{"compound": "hydroxylated hexagonal La2O3(0001), with 10.0 OH per nm²", "system": "reaction Ru(EtCp)2 → Ru(EtCp)* + EtCp* (Ru(EtCp)2 = bis(ethylcyclopentadienyl)ruthenium), 1.20 nm² cell, gas at 10 Pa", "method": "transition-state theory on r2SCAN+rVV10", "remark": "this method missed its lab check on sticking probabilities; crowded by its periodic images; the product can fall back, so it assumes a further step that takes 1 s; the saddle covers only part of the step; the slab has a lower form; the surface has many forms, and lower ones may exist; with estimated vibrations", "log10 of the net turnover frequency in s⁻¹ at 150 °C, neglecting competing reactions": -29.5, "log10 of the net turnover frequency in s⁻¹ at 250 °C, neglecting competing reactions": -26.6, "log10 of the net turnover frequency in s⁻¹ at 350 °C, neglecting competing reactions": -24.7, "log10 of the net turnover frequency in s⁻¹ at 450 °C, neglecting competing reactions": -23.3}
{"compound": "clean W(110)", "system": "reaction Si2Cl6 → Si(SiCl3)Cl2* + Cl* at a full inhibitor layer of butanethiol (bound by BuSH → C4H9S* + ½ H2; 6.1 per nm²), 1.48 nm² cell, gas at 10 Pa", "method": "transition-state theory on rev-vdW-DF2//r2SCAN+rVV10", "remark": "not checked against measurements; from a constrained structure, not a true saddle; the final products' energy is unknown; the inhibitors move aside, over an unknown barrier; with estimated vibrations", "log10 of the net turnover frequency in s⁻¹ at 250 °C, neglecting competing reactions": -29.1, "log10 of the net turnover frequency in s⁻¹ at 400 °C, neglecting competing reactions": -22.8, "log10 of the net turnover frequency in s⁻¹ at 550 °C, neglecting competing reactions": -18.7}